First-principles data

At the r2SCAN+U level, the (112) surface of SrMnF4 in I41/a (ending in F over 2 F) shows an outer atoms move out from slab middle (F) of -0.47 Å. According to DFT (r2SCAN), a (10-12)-oriented surface of strontium hexaaluminate (SrAl12O19) (outermost layer O (out of AlO), subsurface a half layer of Al, AlO, O, 3 Al, Al2O8, O, 5 O, Sr, Al (out of AlO) and Al3O2) has an outer atoms move out from slab middle (O) of -0.72 Å.